a single K impurity in hydrogenated a-SiC with 42% H (EF − E_VBM = Eg/2) was studied in DD-PBE0 on r2SCAN geometries (remark: not checked against measurements; the glass is a bond-switching model), where its most stable charge state equals 1 e.

Within r2SCAN, an In atom (bonded to 5 O; 2.63 Å from the defect) at interstitial H (charge +1; as a hydroxyl; nearest metals Zn at 2.5 Å, In at 2.6 Å, In at 2.6 Å, In at 2.7 Å and Ga at 2.9 Å) in InGaZnO₄ in a low-density amorphous state at 5.53 g/cm³ (remark: such values missed their lab check, which had only other elements; a learned potential made the glass) is found to have a quadrupole coupling C_Q of ¹¹⁵In of 343 MHz and a field-gradient asymmetry η of 0.60.

Co migration by the vacancy mechanism in Ta [Im-3m] (on Ta's site, paired with a vacancy of Ta) was studied in RPBE on r2SCAN geometries (remark: not checked against measurements), where its migration barrier (in all three dimensions) equals 1.44 eV, its top of the highest hop in which the guest moves (above the lowest guest-vacancy pair) equals 1.44 eV and its solute-vacancy binding energy (positive if they attract) equals 0.38 eV.

octafluorocyclobutane adsorbed on bare α-Al2O3(0001) (adsorbed without dissociation, 0.73/nm²) was studied in RPBE-D3//r2SCAN+rVV10 (remark: not checked against measurements), where its adsorption energy (negative if bound) equals -0.35 eV.